First-principles data

Calculations on a copper atom occupying a cadmium lattice site in tetragonal BeCdGe2P4 (I-4) (site fraction 1/5) with DFT-PBEsol yield a calculated max. energy gap near E_F of 0.818 eV and a calculated ε(lowest unoccupied) − ε(highest occupied) of 0.000 eV.
Calculations on a neutral germanium-site vacancy in orthorhombic Pd2Ni3GeSi3 (Amm2) (36-atom simulation cell) with DFT-HSE06 yield a DOS within ~0.4 eV of E_F of 0.279 states/eV per atom.
With DFT-r2SCAN, we obtain for RaN2 (C2/c) a lattice parameter a of 7.351 Å, a lattice parameter b of 4.521 Å, a unit cell dimension c of 7.538 Å, a mass per unit volume of 6.972 g cm⁻³, an avg. NN distance r_NN of 1.733 Å and an angle β between the conventional lattice vectors a and c of 105.0 deg.
With DFT (LDA), we obtain for As substituting for Se in antifluorite Na2Se (Fm-3m) (1 in 8) a calculated max. energy gap near E_F of 1.083 eV and a calculated ε(lowest unoccupied) − ε(highest occupied) of 0.000 eV.